Calculations on Pd4Zn [#166] with DFT-r2SCAN (remark: the magnetic order is undecided) yield a maximum atomic magnetic moment μ_max of 0.29 μ_B, a μ_0M_s of 0.00 T, a magnitude of the spin polarisation P at the Fermi energy of 0.00 % and a FM stabilisation energy against the most favourable competing order of 0.0 meV per magnetic atom.
With DFT-r2SCAN, we obtain for MnIrO4 [#109] a maximum atomic magnetic moment μ_max of 2.43 μ_B, a μ_0M_s of 0.00 T and a FM stabilisation energy against the most favourable competing order of -30 meV per magnetic atom.
Calculations on Sr8Y3Cu8ZrNb4O32 [#8] with DFT-r2SCAN yield a maximum atomic magnetic moment μ_max of 0.44 μ_B, a μ_0M_s of 0.00 T and a magnitude of the spin polarisation P at the Fermi energy of 0.00 %.
With DFT-r2SCAN, we obtain for Co4GeB [Pnma] (remark: the magnetic order is undecided) a maximum atomic magnetic moment μ_max of 1.46 μ_B, a μ_0M_s of 0.00 T, a magnitude of the spin polarisation P at the Fermi energy of 0.00 % and a FM stabilisation energy against the most favourable competing order of -2 meV per magnetic atom.
Calculations on Ca7Ni12ReO32 [#8] with r2SCAN+U (remark: the magnetic order is undecided) yield a maximum atomic magnetic moment μ_max of 0.97 μ_B, a μ_0M_s of 0.10 T and a FM stabilisation energy against the most favourable competing order of 0.0 meV per magnetic atom.
Calculations on Y3Fe4Al2 [#2] with DFT-r2SCAN yield a maximum atomic magnetic moment μ_max of 2.70 μ_B, a μ_0M_s of 0.00 T, a magnitude of the spin polarisation P at the Fermi energy of 0.00 % and a FM stabilisation energy against the most favourable competing order of -51 meV per magnetic atom.
Calculations on Ca7Ge3N2 [#139] with DFT-r2SCAN yield a maximum atomic magnetic moment μ_max of 0.55 μ_B, a μ_0M_s of 0.00 T, a magnitude of the spin polarisation P at the Fermi energy of 0.00 % and a FM stabilisation energy against the most favourable competing order of -55 meV per magnetic atom.
Calculations on Ca4Os6O19 [I23] with DFT-r2SCAN yield a maximum atomic magnetic moment μ_max of 0.59 μ_B, a μ_0M_s of 0.00 T and a FM stabilisation energy against the most favourable competing order of -20 meV per magnetic atom.
Calculations on In2Ru2O7 [Fd-3m] with DFT-r2SCAN (remark: the magnetic order is undecided) yield a maximum atomic magnetic moment μ_max of 1.17 μ_B and a μ_0M_s of 0.00 T.
With DFT-HSE06, we obtain for Al15TiW8O48 [#149] (remark: the magnetic order is undecided) a maximum atomic magnetic moment μ_max of 0.60 μ_B and a μ_0M_s of 0.02 T.
With DFT-r2SCAN, we obtain for Zr2CoCuGe2 [#11] a maximum atomic magnetic moment μ_max of 1.03 μ_B, a μ_0M_s of 0.00 T, a magnitude of the spin polarisation P at the Fermi energy of 0.00 % and a FM stabilisation energy against the most favourable competing order of -20 meV per magnetic atom.
Calculations on Ba2VS4 [Pnma] with r2SCAN+rVV10 yield a maximum atomic magnetic moment μ_max of 0.86 μ_B, a μ_0M_s of 0.06 T, a magnitude of the spin polarisation P at the Fermi energy of 100 % and a FM stabilisation energy against the most favourable competing order of 8 meV per magnetic atom.